Calculated properties

optPBE-vdW gives BaSr3Pd (I4mm) a density of states within about 0.2 eV of the Fermi energy of 0.692 states/eV per atom.
r2SCAN predicts that a substitutional aluminum impurity at the gallium site (Al_Ga) (next to 6 Ga, 3 Rh, 4 Ru and 1 Sc) in ScRu2RhGa4 (R-3m) (on 1 of 16 sublattice sites) has a unit cell dimension a of 4.293 Å, a lattice parameter c of 21.76 Å, an average distance from the impurity site to the 14 nearest atoms of 2.795 Å and a change in average atomic volume of -0.006 %.
PBEsol predicts that Y2NiSi2 (C2/m) has a density of states within about 0.2 eV of the Fermi energy of 0.806 states/eV per atom.
PET-OMAD-S (machine-learned potential) predicts that Sc2PtPdGa4 (Amm2) has a cell volume per atom of 16.5 Å³ per atom.
EAM (force field) gives Fe5Co2 (R-3m) (remark: without LO-TO splitting) a highest phonon wavenumber at q = 0 (without LO–TO splitting) of 287 cm-1.
r2SCAN gives a substitutional selenium impurity at the tellurium site (Se_Te) (next to 2 Bi, 3 In and 1 Sb) in In2BiSbTe4 (P2/m) (on 1 of 16 sublattice sites) (remark: doubtful: the cells may differ in a second way, such as a distortion that only some of them made, so their differences needn't come from the stated change) a unit cell dimension a of 7.857 Å, a b-axis lattice constant of 4.495 Å, a lattice parameter c of 7.876 Å, an average distance from the impurity site to the 6 nearest atoms of 3.128 Å and a change in average atomic volume of -0.580 %.
r2SCAN gives a neutral C interstitial in Cu7Zn (Fm-3m) (32-atom cell) a density of states within about 0.4 eV of the Fermi energy of 0.285 states/eV per atom.
HSEsol+SOC gives the (10-10) surface plane of Mg6In2Ga (P-62m) (d_slab = 20.8 Å) (remark: doubtful: the k-mesh, or the interpolation on it, may be too coarse) a density of states within about 0.2 eV of the Fermi energy of 0.255 states/eV per atom.
HSE06 predicts that the (100) surface plane of Pd8SbP2 (C2/m) (d_slab = 3.5 Å) (remark: doubtful: the k-mesh, or the interpolation on it, may be too coarse) has a workfunction of 4.74 eV.
HSE12s predicts that Ti2MoPd (Fm-3m) has a computed E_gap of 0.00 eV.
PBEsol gives a (010) surface slab of NiYb (ca. 10 Å thick, outermost nickel exchanged for silver) (remark: doubtful: the average over energy may be far from the value at the Fermi level itself, and can even change the other way) a density of states within about 0.2 eV of the Fermi energy of 6.625 states/eV per atom.
PET-OMAD-S (machine-learned potential) gives the neutral ruthenium vacancy (V_Ru) (site 3 of 3) in TaRu3 (C2/m) (in the tantalum-rich limit, using a cell of 32 atoms) a ΔEf of 2.37 eV.
HSE06 gives a substitutional lead impurity at the titanium site (Pb_Ti) (next to 6 N) in Ti5Al2CN2 (R-3m) (on 1 of 20 sublattice sites) a density of states within about 0.4 eV of the Fermi energy of 0.325 states/eV per atom.
r2SCAN predicts that a substitutional bismuth impurity at the selenium site (Bi_Se) (site 1 of 3) in CdHg4Se3Te2 (C2) (on 1 of 9 sublattice sites) has a unit cell dimension a of 6.385 Å, a b-axis lattice constant of 31.72 Å, a lattice parameter c of 4.510 Å, an average distance from the impurity site to the 4 nearest atoms of 2.815 Å and a change in average atomic volume of 1.669 %.
PBEsol predicts that a neutral Pt vacancy (next to 4 Pt and 8 Rh) in Rh2Pt3 (I4/mmm) (45-atom cell, Rh-rich) has a ΔEf of 1.49 eV.
HSE06 gives the (100) surface of BaPt2Zn2 (I4/mmm) (4.3 Å film) a workfunction of 3.42 eV.
LDA gives the (001) surface plane of W2Mo9 (C2/m) (d_slab = 10.9 Å) a workfunction of 3.58 eV.
r²SCAN+D3(BJ) predicts that Zr2Sn3S7Se3 (Cm) has a cell volume per atom of 24.0 Å³ per atom.
HISS gives ordered Hf0.8Ti0.2Zn (P4/mmm) a computed E_gap of 0.00 eV.
HSE06 predicts that the (110) surface plane of MnNiSn (F-43m) (d_slab = 8.2 Å) has a density of states within about 0.2 eV of the Fermi energy of 0.390 states/eV per atom and a max. atomic spin moment ms of 4.351 Bohr magnetons.
r2SCAN predicts that a substitutional tin impurity at the mercury site (Sn_Hg) in CdHgZnS3 (P21) (on 1 of 6 sublattice sites) has a unit cell dimension a of 7.063 Å, a b-axis lattice constant of 6.636 Å, a lattice parameter c of 7.035 Å, an average distance from the impurity site to the 4 nearest atoms of 2.755 Å and a change in average atomic volume of 1.373 %.
PBEsol predicts that a neutral boron interstitial defect (B_i) in Y8Ru (P-62m) (periodic cell with 27 atoms) has a density of states within about 0.4 eV of the Fermi energy of 1.187 states/eV per atom.
r2SCAN gives MgLa2Y (P4mm) a unit cell dimension a of 3.779 Å and a lattice parameter c of 9.191 Å.
HSE06 gives a substitutional copper impurity at the zinc site (Cu_Zn) in orthorhombic ZnSiN2 (on 1 of 8 sublattice sites) a computed width of the largest electronic gap close to EF of 2.481 eV, a computed E_gap (HOMO-LUMO) of 2.002 eV, a total spin magnetic moment of the cell of 1 Bohr magnetons and a max. atomic spin moment ms of 0.685 Bohr magnetons.
BEEF-vdW gives the (010) surface of CsZnInP2 (C2/m) (6.2 Å film) an electron affinity χ of 3.73 eV.
r2SCAN predicts that BaInAlTe4 (P4/nbm) has a cell volume per atom of 38.2 Å³ per atom.
PBEsol+DMFT predicts that a substitutional cobalt impurity at the manganese site (Co_Mn) in SrMnNiAs2 (I-4m2) (on 1 of 5 sublattice sites) has a largest persistent d-electron local moment in the paramagnet of 3.161 Bohr magnetons and a highest instantaneous on-site magnetic moment of the d electrons of 3.416 Bohr magnetons.
r²SCAN+D3(BJ) gives a nanosheet of VSe5 (Cmcm) (2L) a total magnetic moment per atom of 0.17 Bohr magnetons per atom.
WC predicts that a neutral Cs vacancy (8-fold site) in Cs3OsO4 (I4/mmm) (32-atom cell) has a density of states within about 0.4 eV of the Fermi energy of 0.522 states/eV per atom, a near-EF spin polarization of 42.76 %, a total spin magnetic moment of the cell of 2.913 Bohr magnetons and a max. atomic spin moment ms of 0.406 Bohr magnetons.
r²SCAN+D3(BJ)-ATM predicts that Te substituting for Cl (site 1 of 2) in KNa2YCl6 (R3) (1 in 18) (remark: doubtful: it includes the strain energy of another functional's geometry) has a substitutional energy of 3.61 eV.
MVS predicts that Ge4Si5C3 (P3m1) has a density of states within about 0.4 eV of the Fermi energy of 0.125 states/eV per atom.
r2SCAN gives the (110) surface plane of CsKSiH6 (F-43m) (d_slab = 5.7 Å) an E_vac − E_VBM of 4.30 eV.